* ordered CdS0.5Se0.5 (space group P-4m2), biaxial ε∥ = +4.5%, (001) plane: PBEsol length of lattice vector a 4.404 Å, c-axis lattice parameter 5.544 Å, crystal density 5.186 g cm⁻³, mean nearest-neighbor separation 2.583 Å, smallest first-neighbour distance of sulfur 2.563 Å, longest center-to-vertex distance in the S coordination polyhedron 2.563 Å
* Ni2PtCo2 (space group R3m), biaxial ε∥ = +1.2%, (0001) plane: PBEsol length of lattice vector a 2.594 Å, c-axis lattice parameter 30.41 Å, crystal density 12.10 g cm⁻³, mean nearest-neighbor separation 2.465 Å, smallest first-neighbour distance of platinum 2.594 Å, longest center-to-vertex distance in the Pt coordination polyhedron 2.650 Å
* WSSe, 2D form: PBE length of lattice vector a 3.253 Å, mean nearest-neighbor separation 2.466 Å, vertical distance between the top and bottom atoms 3.252 Å
* Zn2CdMgO4 (space group P3m1): PBEsol length of lattice vector a 3.316 Å, c-axis lattice parameter 10.82 Å, crystal density 5.343 g cm⁻³, mean nearest-neighbor separation 1.991 Å, smallest first-neighbour distance of oxygen 1.950 Å, longest center-to-vertex distance in the O coordination polyhedron 2.215 Å